{"compound": "F2 Mo1 O2", "space_group": "Cc", "method": "r²SCAN, for one domain at 0 K", "magnitude of the longitudinal piezoelectric coefficient d_33 along c [pC/N]": 24.0}
{"compound": "In1 Pd1", "space_group": "Pm-3m", "method": "r²SCAN+rVV10", "magnetic moment [Bohr magnetons per atom]": 0.0}
{"compound": "Ca1 H6 Na2 Os1", "space_group": "R-3", "method": "r²SCAN", "calculated band-gap energy [eV]": 3.0}
{"compound": "NbGe2", "space_group": "P6222", "method": "r²SCAN", "magnetic moment [Bohr magnetons per atom]": 0.0}
{"compound": "Cd1 La1", "space_group": "Pmma", "method": "PBEsol", "D_calc [g/cm3]": 7.57, "DOS at the Fermi level [per eV per atom]": 0.90}
{"compound": "Li5 Nb5 O24 W3", "space_group": "P1", "method": "r²SCAN", "total (electronic + ionic) dielectric constant": 37}
{"compound": "Cu3 Se1 Te3 V1", "space_group": "R3m", "method": "r²SCAN", "D_calc [g/cm3]": 5.90, "decomposition energy ΔE_d (compound minus competing phases) [meV per atom]": 2, "crystal binding energy relative to isolated atoms [eV atom⁻¹]": 3.58}
{"compound": "Bi3 Br2 Na1 O4", "space_group": "Amm2", "method": "r²SCAN", "calculated band-gap energy [eV]": 2.7}
{"compound": "Bi2 K2 Sn1", "space_group": "Ibam", "method": "r²SCAN+rVV10", "cell volume per atom [Å³ per atom]": 41}
{"compound": "Mg2Sb", "space_group": "P-3m1", "method": "r²SCAN+rVV10", "cell volume per atom [Å³ per atom]": 30}
{"compound": "NaBa2AuO4", "space_group": "P4/mmm", "method": "r²SCAN", "elastic shear modulus [GPa]": 47, "elastic modulus (E) [GPa]": 119}
{"compound": "TiMoRe2", "space_group": "Fm-3m", "method": "time-dependent LDA", "position of the main maximum of −Im(1/ε) in TD-DFT [eV]": 25.4}
{"compound": "Rh4Sn7", "space_group": "I4mm", "method": "r²SCAN", "magnetic moment [Bohr magnetons per atom]": 0.0}
{"compound": "In2 Mg1 Se4", "space_group": "Fd-3m", "method": "r²SCAN, of the electrons alone, at long wavelengths", "birefringence Δn": 0.000, "index of refraction (n)": 2.612}
{"compound": "Tl2IBr", "space_group": "Pmma", "method": "r²SCAN+rVV10", "magnetic moment [Bohr magnetons per atom]": 0.0}
{"compound": "AcCrS3", "space_group": "Imma", "method": "r²SCAN+rVV10", "D_calc [g/cm3]": 5.95, "decomposition energy ΔE_d (compound minus competing phases) [meV per atom]": 56, "crystal binding energy relative to isolated atoms [eV atom⁻¹]": 5.15}